Computed values

Task: estimate the PBEsol result for VO [I-4m2].
Answer: magnetic moment per atom 0.00 μB per atom

Q: What does r2SCAN give for CsMnO2 [Fd-3m]?
A: The magnetic moment per atom is 1.00 μB per atom.

Task: estimate the PBEsol result for LaCr4Se8 [R-3m] (spins ferromagnetic).
Answer: magnetic moment per atom 0.85 μB per atom

Task: estimate the PBEsol result for H6MnO3F3 [R3m].
Answer: magnetic moment per atom 0.31 μB per atom

Task: estimate the PBEsol+SOC result for tetragonal Mn2PbAl [P4/mmm] (remark: doubtful: the cells may differ in a second way, such as a distortion that only some of them made, so their differences needn't come from the stated change).
Answer: magnetic moment per atom 1.48 μB per atom

Q: What does LDA give for trigonal NiCu [P3m1] (external pressure of 8 GPa)?
A: The magnetic moment per atom is 0.17 μB per atom.

Task: estimate the BEEF-vdW result for orthorhombic La3LuCo4Sn2 [Amm2] (external pressure of 3 GPa).
Answer: magnetic moment per atom 0.18 μB per atom

Task: estimate the HSE06 result for Fe5Co6In [Immm] (+1.6% biaxial strain in the (001) plane, other dimensions held).
Answer: magnetic moment per atom 2.08 μB per atom